First-principles data

Q: What does r2SCAN-L give for Pt3Cu16Au2Zn3 in C2 (far pair) (remark: doubtful: it includes the strain energy of another functional's geometry)?
A: The E(pair) − E(isolated defects) is -0.068 eV.

Task: estimate the r2SCAN+rVV10 result for W3As5Br in Cm (dopants far apart) (remark: doubtful: it includes the strain energy of another functional's geometry).
Answer: E(pair) − E(isolated defects) -0.370 eV

Q: What does DFT (LDA) give for Ag5SnP2Se8 in P1 (mid pair) (remark: doubtful: it includes the strain energy of another functional's geometry)?
A: The E(pair) − E(isolated defects) is -0.459 eV.

Q: What does vdW-DF3-opt2 give for Hf3Zr13W2P18 in C2 (far pair) (remark: doubtful: it includes the strain energy of another functional's geometry)?
A: The E(pair) − E(isolated defects) is 0.180 eV.

Task: estimate the DFT-PBEsol result for Nb2Si25C27 in R3m (dopants far apart).
Answer: E(pair) − E(isolated defects) -0.032 eV

Task: estimate the rev-vdW-DF2 result for Ca2Hf2Ge2O9Cl in P1 (mid pair) (remark: doubtful: it includes the strain energy of another functional's geometry).
Answer: E(pair) − E(isolated defects) -2.472 eV

Q: What does MACE-MPA-0 (machine-learned potential) give for Ru4SeCl9Br2 in Cm (small pair separation) (remark: doubtful: it includes the strain energy of another functional's geometry)?
A: The E(pair) − E(isolated defects) is -0.101 eV.

Task: estimate the PET-OMat-S (machine-learned potential) result for the Pd-Pt-Al compound Pd9PtAl4 in P1 (mid pair).
Answer: E(pair) − E(isolated defects) -0.023 eV

Task: estimate the PET-MAD-S 1.6 (machine-learned potential) result for Sc2Cu2Hf2AsS7 in P1 (small pair separation).
Answer: E(pair) − E(isolated defects) -0.723 eV

Q: What does SevenNet-l3i5 (machine-learned potential) give for the tantalum palladium silicide Ta9Pd25Si2 in C2 (dopants far apart)?
A: The E(pair) − E(isolated defects) is 0.248 eV.

Q: What does DFT-PBEsol give for Zr6Ni2Si5Ge in P1 (mid pair) (remark: doubtful: the reference from which the result counts may be unsound)?
A: The E(pair) − E(isolated defects) is 0.118 eV.

Task: estimate the DFT-PBEsol result for the tantalum bismuth gallium carbide Ta7BiGa4C4 in Cm (small pair separation) (remark: doubtful).
Answer: E(pair) − E(isolated defects) -1.397 eV

Task: estimate the HSE06+D3(BJ) result for Pt5Se7STe2 in P1 (middle pair) (remark: doubtful: it includes the strain energy of another functional's geometry).
Answer: E(pair) − E(isolated defects) 0.007 eV

Q: What does DFT-PBEsol give for Sc3Al3SiN5 in Cm (far pair) (remark: doubtful: the cells may differ in a second way, such as a distortion that only some of them made, so their differences needn't come from the stated change)?
A: The E(pair) − E(isolated defects) is -1.372 eV.

Q: What does DFT (r2SCAN) give for Ba10Sr5O13Br2 in P1 (dopants far apart)?
A: The E(pair) − E(isolated defects) is 0.167 eV.

Task: estimate the HSE12s result for the cobalt aluminum cadmium silicide Co6Al5CdSi3 in P31m (mid pair) (remark: doubtful: it includes the strain energy of another functional's geometry).
Answer: E(pair) − E(isolated defects) -0.239 eV